{"compound": "the aqueous cleavage of the Si-O bond of SiF3-OSiF3 (a cluster model of SiO2) by F⁻", "system": "3 further explicit waters, etchant at 1 mol/L, associative path", "method": "ωB97M-V/C-PCM//B3LYP-D4", "remark": "this method missed its lab check", "Gibbs free energy of the first intermediate (adduct) relative to the separated reactants at 25 °C [kJ/mol]": -55.6, "ΔG of TS2 vs. separated reactants (Si–O formation, 25 °C) [kJ/mol]": -43.9, "second-intermediate free energy referenced to the free reactants (adduct, 25 °C) [kJ/mol]": -67.8, "free energy of TS3 with respect to the isolated reactants at 25 °C for Si–O bond cleavage with 3 hydrogen transfers [kJ/mol]": -26.4, "relative Gibbs energy of the post-reaction complex (25 °C, separated reactants as zero) [kJ/mol]": -55.4}
{"compound": "reaction of the OH⁻ ion with Ge(SiH3)F2-H (a cluster model of SiGe) in water that breaks the Ge-H bond", "system": "3 additional explicit water molecules, 1 M etchant, associative mechanism", "method": "DLPNO-CCSD(T)/CBS//B3LYP-D4 plus ωB97M-V/SMD solvation", "remark": "this method missed its lab check", "Gibbs free energy of the first intermediate (adduct) relative to the separated reactants at 25 °C [kJ/mol]": -43.8, "ΔG(IM2) relative to isolated reactants (bond cleaved, new group on central atom, T = 25 °C) [kJ/mol]": 88.2, "ΔG‡ for H transfer via TS3 measured from the separated reactants at 25 °C [kJ/mol]": 85.3, "relative Gibbs energy of the post-reaction complex (25 °C, separated reactants as zero) [kJ/mol]": -67.4}
{"compound": "aqueous cleavage of the Si-O bond of SiF3-OSi(CH3)3 (a cluster model of a silylated oxide or low-k film) by F⁻", "system": "3 additional explicit water molecules, 1 M etchant, associative mechanism", "method": "ωB97M-V/SMD//B3LYP-D4", "remark": "this method missed its lab check", "Gibbs free energy of the first intermediate (adduct) relative to the separated reactants at 25 °C [kJ/mol]": -15.5, "ΔG of TS2 vs. separated reactants (Si–O formation, 25 °C) [kJ/mol]": -0.5, "second-intermediate free energy referenced to the free reactants (adduct, 25 °C) [kJ/mol]": -7.1, "ΔG(separated reactants → TS3) at 25 °C with 3 H transfers in TS3 [kJ/mol]": 31.9, "relative Gibbs energy of intermediate 3 (adduct, 25 °C, separated reactants = 0) [kJ/mol]": 1.9, "ΔG(TS4) vs. separated reactants (Si–O cleavage, 25 °C) [kJ/mol]": 10.0}
{"compound": "the aqueous cleavage of the Si-O bond of Si(OSiH3)2Cl-OSiH3 (a cluster model of SiO2) by water (helped by H3PO4)", "system": "3 further explicit waters, etchant at 1 mol/L, associative path", "method": "r2SCAN-D4/SMD//B3LYP-D4", "remark": "this method missed its lab check; a structure keeps a stray imaginary mode", "Gibbs free energy of the first intermediate (adduct) relative to the separated reactants at 25 °C [kJ/mol]": 41.4}
{"compound": "In(OH)2(H2O)-NH2 + Br2 reaction in water (In–N bond oxidation, cluster model of InN)", "system": "3 additional explicit water molecules, 1 M etchant, stepwise oxidation", "method": "ωB97M-V/C-PCM//B3LYP-D4", "remark": "this method missed its lab check; includes the metal's uptake of water; the metal may hold too few waters", "Gibbs energy of the first intermediate relative to the separated reactants (with the bond whole and no new group other than water on the metal, 25 °C) [kJ/mol]": -14.4, "Gibbs energy of the second intermediate relative to the separated reactants (with the bond whole and no new group other than water on the metal after the oxidant has split, 25 °C) [kJ/mol]": -48.3, "Gibbs energy ΔG of transition state 3 (indium–bromine bond formation) at 25 °C with respect to the reactants at infinite separation [kJ/mol]": -22.0, "Gibbs energy of the third intermediate relative to the separated reactants (with the bond whole and a new group other than water on the metal after the oxidant has split, 25 °C) [kJ/mol]": -55.7, "ΔG(TS4) vs. separated reactants (In–N cleavage, 25 °C) [kJ/mol]": -21.2, "relative Gibbs energy of the post-reaction complex (25 °C, separated reactants as zero) [kJ/mol]": -86.3}
{"compound": "oxidation of the Si-Si bond in the silicon cluster model SiH2(OH)-Si(SiH3)3 by H2O2 in aqueous solution", "system": "3 additional explicit water molecules, 1 M etchant, stepwise oxidation", "method": "r2SCAN-D4/SMD//B3LYP-D4", "remark": "this method missed its lab check; a structure keeps a stray imaginary mode", "Gibbs free energy of the first intermediate (adduct) relative to the separated reactants at 25 °C [kJ/mol]": 54.1}